First-principles data

the gas-phase dissociative electron attachment e⁻ + CH2F2 → CH2F + F⁻ by CCSD(T)//ωB97X-D3(BJ) (remark: not checked against measurements) -> thermodynamic energy threshold E_thr at 0 K 1.73 eV
ion-pair production in the gas phase (e + GaClBr2 → GaBr2⁺ + Cl⁻ + e) by B2GP-PLYP-D3(BJ)//ωB97X-D3(BJ) (remark: not checked against measurements) -> thermodynamic energy threshold E_thr at 0 K 8.29 eV
(CH3)2CHNC(CH3)2 + H⁻ channel of DEA to gaseous NiPr2, parent molecule: diisopropylaminyl radical by ωB97M-V//ωB97X-D3(BJ) (remark: not checked against measurements) -> thermodynamic energy threshold E_thr at 0 K 0.43 eV
gas-phase dissociative electron attachment e⁻ + HtBu-amd → tBu-amd⁻ + H, parent molecule: N,N'-di-tert-butylacetamidine by r²SCAN-D4//ωB97X-D3(BJ) (remark: not checked against measurements) -> thermodynamic energy threshold E_thr at 0 K 2.09 eV
gas-phase dissociative ionization e⁻ + SeCl(OiPr) → SeCl⁺ + OiPr + 2 e⁻ by B2GP-PLYP-D3(BJ)//ωB97X-D3(BJ) (remark: not checked against measurements) -> thermodynamic energy threshold E_thr at 0 K 11.71 eV
gas-phase dissociative ionization e⁻ + Ti(NEtMe)2 → Ti(NEtMe)⁺ (rearranged) + NEtMe + 2 e⁻ by B2GP-PLYP-D3(BJ)//ωB97X-D3(BJ) (remark: not checked against measurements) -> thermodynamic energy threshold E_thr at 0 K 9.24 eV
the gas-phase ion-pair formation e⁻ + Mo(NtBu)(NH2)2 → Mo(NtBu)(NH2)⁺ + NH2⁻ + e⁻ by ωB97M-V//ωB97X-D3(BJ) (remark: not checked against measurements; a ground state's spin is unsure) -> thermodynamic energy threshold E_thr at 0 K 9.41 eV
the gas-phase dissociative ionization e⁻ + NiCl2(py) → NiCl2 + pyridine⁺ + 2 e⁻, py: pyridine by B2GP-PLYP-D3(BJ)//ωB97X-D3(BJ) (remark: not checked against measurements) -> thermodynamic energy threshold E_thr at 0 K 10.63 eV
the gas-phase dissociative ionization e⁻ + MoClBr4 → MoBr4⁺ + Cl + 2 e⁻ by r²SCAN-D4//ωB97X-D3(BJ) (remark: not checked against measurements) -> thermodynamic energy threshold E_thr at 0 K 10.23 eV
ion-pair production in the gas phase (e + MoHF4 → MoF4⁺ + H⁻ + e) by PBE0-D3(BJ)//ωB97X-D3(BJ) (remark: not checked against measurements) -> thermodynamic energy threshold E_thr at 0 K 10.56 eV
gas-phase ion-pair formation e⁻ + nPrOH → nPr⁺ (rearranged) + OH⁻ + e⁻, parent molecule: 1-propanol by r²SCAN-D4//ωB97X-D3(BJ) (remark: not checked against measurements) -> thermodynamic energy threshold E_thr at 0 K 9.32 eV
gas-phase dissociative ionization e⁻ + SiCl2(NCMe) → SiCl(NCMe) + Cl⁺ + 2 e⁻, NCMe: acetonitrile by PBE0-D3(BJ)//ωB97X-D3(BJ) (remark: not checked against measurements) -> thermodynamic energy threshold E_thr at 0 K 16.92 eV